Re in P6_3/mmc, #194, solute Mo atoms / optB86b-vdW on r²SCAN geometries (remark: the same calculation in r2SCAN missed its lab check on differences between solutes) / equilibrium activation energy for diffusion by the vacancy mechanism, relative to its most stable site 4.90 eV
Ir in Fm-3m, #225, solute W atoms / DFT (r2SCAN) (remark: this method missed its lab check on differences between solutes) / equilibrium activation energy for diffusion by the vacancy mechanism, relative to its most stable site 4.85 eV